When AuAlTe2 in P-1 is calculated with r²SCAN+rVV10, the in-plane electron mass is 0.34 mₑ, the electron density-of-states effective mass is 0.46 mₑ, the effective DOS Nc (T = 300 K) is 7.9e+18 per cm³, the energy difference between the first and second conduction bands is 0.31 eV, the mh* is 0.77 mₑ and the in-plane hole mass is 0.71 mₑ.
We ran r²SCAN+rVV10 on triclinic AuPuI6 in P-1 and found that its in-plane electron mass is 0.56 mₑ, its electron density-of-states effective mass is 1.9 mₑ, its effective DOS Nc (T = 300 K) is 6.3e+19 per cm³, its energy difference from the first conduction band to the next with the same spin is 0.18 eV, its mh* is 5.1 mₑ and its in-plane hole mass is 4.6 mₑ.
When orthorhombic YGaS3 in Ama2 is calculated with r²SCAN+rVV10, the in-plane electron mass is 0.41 mₑ, the electron density-of-states effective mass is 1.4 mₑ, the effective DOS Nc (T = 300 K) is 4.1e+19 per cm³, the energy difference between the first and second conduction bands is 0.09 eV, the mh* is 1.4 mₑ and the in-plane hole mass is 2.9 mₑ.
We ran r²SCAN+rVV10 on orthorhombic PbCdOF2 in Cmcm and found that its in-plane electron mass is 0.44 mₑ, its electron density-of-states effective mass is 0.40 mₑ, its effective DOS Nc (T = 300 K) is 6.5e+18 per cm³, its energy difference between the first and second conduction bands is 1.72 eV, its mh* is 1.8 mₑ and its in-plane hole mass is 3.1 mₑ.